| crystal | symmetry | system | theory | remark | result | lab value |
|---|---|---|---|---|---|---|
| GaAl3P3As | Amm2 | - | HSE06 hybrid DFT | - | volume 21.1 Å³/atom | - |
| tetragonal Ni2PdVGe2 | No. 99 | - | PET-OMAD-S (machine-learned potential) | - | frequency of the lowest Γ-point optical mode (negative values denote imaginary frequencies) 83.97 cm-1 | - |
| hexagonal SnInLi6 | No. 187 | lattice fixed to that of Mg6InSn | r2SCAN meta-GGA | - | electrical resistivity at 300 K 57.5 micro-ohm cm | - |
| orthorhombic In2La3 | No. 71 | -3.6% biaxial strain in (010), no Poisson relaxation | PET-OMAD-S (machine-learned potential) | - | frequency of the lowest Γ-point optical mode (negative values denote imaginary frequencies) -33.29 cm-1 | - |
| rhombohedral ordered ZnS0.4Te0.6 | No. 160 | - | DFT (PBEsol) | - | volume 24.3 Å³/atom | - |
| trigonal ScIn5N6 | No. 157 | - | DFT (PBEsol) | without LO-TO splitting | ω_max(Γ) 584 cm-1 | - |
| tetragonal BeSiSb2 | No. 122 | - | PET-OMAD-S (machine-learned potential) | - | Hill-averaged shear modulus GH 36.52 GPa; aggregate Young's modulus Y (VRH) 90.78 GPa; C11 92.67 GPa; C12 41.71 GPa; C13 41.95 GPa; C33 92.61 GPa | - |
| orthorhombic Cu3W | No. 25 | - | r2SCAN meta-GGA | - | volume 12.8 Å³/atom | - |
| BiFeO3 | Pm | - | DFT (PBEsol) | not the ground state | enthalpy of formation -1.20 eV/atom | - |
| Ta | Im-3m | +1.2% uniaxial strain along [111] | r2SCAN meta-GGA | - | phonon contribution to the basal-plane electrical resistivity at 300 K 14.80 micro-ohm cm; ρph(300 K) along c 14.74 micro-ohm cm; λep 1.036; electron MFP at 300 K 3.279 nm | unstrained Ta (Im-3m): electron–phonon coupling constant 0.65; unstrained Ta (bcc, Im-3m): resistivity 13 μΩ cm (bulk), resistivity 12.5 μΩ cm (293 K) |
| rhombohedral Nb3Se2 | No. 166 | - | PET-OMat-S (machine-learned potential) | without LO-TO splitting | ω_max(Γ) 231 cm-1 | - |
| monoclinic ordered Lu2Se2.5S0.5 | No. 6 | - | PET-MAD-S 1.6 (machine-learned potential) | - | volume 26.8 Å³/atom | - |